DFT results

HSE06 run on SnTe₃ (tin telluride) in P4/mmm (remark: doubtful) finished: density of states within about 0.2 eV of the Fermi level = 0.373 states/eV per atom, mean Fermi velocity = 10.41 10⁵ m/s
PBEsol run on HfMoZrCN₂ in Cmcm, at a pressure of 4 GPa finished: theoretical band gap = 0.00 eV
PBEsol run on RbHI₂ in I4/mcm finished: hole mass (harmonic mean over directions) = 0.762 m_e, shear modulus (Hill average) = 5.13 GPa, Young's modulus (Hill average) = 13.11 GPa, elastic constant C11 = 18.99 GPa, elastic constant C12 = 9.68 GPa
TASK run on NaGeP in R3m finished: mean electron mass = 0.30 electron masses
PBEsol run on MgTiPdIn intermetallic in F4̄3m, same cell size and shape as MgScPdIn finished: density of states within about 0.2 eV of the Fermi level = 0.603 states/eV per atom, mean Fermi velocity = 3.533 10⁵ m/s, Drude plasma energy (mean over directions) = 3.786 eV, resistivity times mean free path, ρλ (mean over directions) = 14.54 10⁻¹⁶ Ω m²
HSE06 run on SrScInSnO₆ in R3 finished: volume = 13.3 Å³ per atom
LDA run on YAgF₄ (yttrium silver fluoride) in P4/mmm finished: mean electron mass = 0.53 electron masses
PBEsol run on Sn₂SiGe₅ in Cm, (001) biaxial strain, ε = +3% finished: volume = 26.1 Å³ per atom